When an ordered monolayer of the amine C18H39N (R-NH2 → RNH2*, R = octadecyl) on pristine Ir(111) (areal density 3.93 nm⁻², 1-molecule supercell) is calculated with BEEF-vdW on rev-vdW-DF2 geometries (remark: this kind of calculation missed its lab check; such changes were mostly too negative), the overlayer-induced change in work function ΔW is -3.05 eV. We ran optB88-vdW on rev-vdW-DF2 geometries on an ordered monolayer of the phosphonic acid C10H6F17O3P (R-PO(OH)2 → RPO3H* + ½ H2, R = 1H,1H,2H,2H-perfluorodecyl) on pristine Rh(111) (areal density 2.68 nm⁻², 1-molecule supercell) (remark: this kind of calculation missed its lab check; such changes were mostly too negative; noisy by about 0.05 eV) and found that its overlayer-induced change in work function ΔW is -0.05 eV. When an ordered monolayer of the carboxylic acid C13H26O2 (R-COOH → RCOO* + H*, R = dodecyl, H* on a surface anion) on bare GaN(10-10) (2.43 molecules per nm², 2 per cell) is calculated with BEEF-vdW on rev-vdW-DF2 geometries (remark: this kind of calculation missed its lab check; such changes were mostly too negative), the work function shift ΔΦ on coating (vacuum-level step, excluding band bending) is -0.99 eV. When an ordered monolayer of the alcohol C8H18O (R-OH → RO* + ½ H2, R = octyl) on pristine Al(111) (areal density 4.15 nm⁻², 2-molecule supercell) is calculated with rev-vdW-DF2 (remark: this kind of calculation missed its lab check; such changes were mostly too negative; a thicker slab binds a little more weakly), the overlayer-induced change in work function ΔW is -1.50 eV. When an ordered monolayer of the sulfonic acid C10H5F17O3S (R-SO3H → RSO3* + ½ H2, R = 1H,1H,2H,2H-perfluorodecyl) on pristine (110) face of RuAl (areal density 2.66 nm⁻², 1-molecule supercell) is calculated with rev-vdW-DF2 (remark: this kind of calculation missed its lab check; r2SCAN+rVV10's magnetism here may be an artefact; such changes were mostly too negative), the overlayer-induced change in work function ΔW is -0.39 eV. We ran optB88-vdW on rev-vdW-DF2 geometries on an ordered monolayer of the thiol C11H25NS (R-SH → RS* + ½ H2, R = 11-aminoundecyl) on pristine Mo(110) (areal density 4.09 nm⁻², 2-molecule supercell) (remark: this kind of calculation missed its lab check; such changes were mostly too negative; noisy by about 0.05 eV) and found that its overlayer-induced change in work function ΔW is -2.42 eV. We ran rev-vdW-DF2 on an ordered monolayer of the carboxylic acid C13H26O2 (R-COOH → RCOO* + ½ H2, R = dodecyl) on theta-TaN(0001) terminated by Ta (areal density 5.38 nm⁻², 2-molecule supercell) (remark: this kind of calculation missed its lab check; such changes were mostly too negative; a carboxylate has bent over, and binds through its carbon too) and found that its overlayer-induced change in work function ΔW is -1.69 eV. When an ordered monolayer of the thiol C11H24OS (R-SH → RS* + H*, R = 11-hydroxyundecyl, H* on a surface anion) on pristine (101̄0) face of AlN (areal density 2.59 nm⁻², 2-molecule supercell) is calculated with r2SCAN+rVV10 on rev-vdW-DF2 geometries (remark: this kind of calculation missed its lab check; such changes were mostly too negative), the work function shift ΔΦ on coating (vacuum-level step, excluding band bending) is -0.95 eV. We ran r2SCAN+rVV10 on rev-vdW-DF2 geometries on an ordered monolayer of the phosphonic acid C4H11O3P (R-PO(OH)2 → RPO3H* + ½ H2, R = butyl) on bare CoSi2(111), ending in a Si-Co-Si trilayer (areal density 4.1 nm⁻², 2-molecule supercell) (remark: this kind of calculation missed its lab check; such changes were mostly too negative; a packing that reacted further is lower, so the layer may not last) and found that its overlayer-induced change in work function ΔW is -2.04 eV. We ran optB88-vdW on rev-vdW-DF2 geometries on an ordered monolayer of the carboxylic acid C12H24O2 (R-COOH → RCOO* + ½ H2, R = undecyl) on pristine Ta(110) (areal density 4.35 nm⁻², 1-molecule supercell) (remark: this kind of calculation missed its lab check; such changes were mostly too negative; noisy by about 0.05 eV; a carboxylate has bent over, and binds through its carbon too) and found that its overlayer-induced change in work function ΔW is -1.46 eV. When an ordered monolayer of the thiol C11H25NS (R-SH → RS* + ½ H2, R = 11-aminoundecyl) on bare Pt(111) (5 molecules per nm², 1 per cell) is calculated with optB88-vdW on rev-vdW-DF2 geometries (remark: this kind of calculation missed its lab check; such changes were mostly too negative; noisy by about 0.05 eV), the overlayer-induced change in work function ΔW is -2.79 eV. We ran BEEF-vdW on rev-vdW-DF2 geometries on an ordered monolayer of the sulfonic acid C8H18O3S (R-SO3H → RSO3* + H*, R = octyl, H* on a surface anion) on bare tetragonal SrTiO3(001), SrO-ended (areal density 2.2 nm⁻², 2-molecule supercell) (remark: this kind of calculation missed its lab check; such changes were mostly too negative) and found that its work function shift ΔΦ on coating (vacuum-level step, excluding band bending) is 1.31 eV.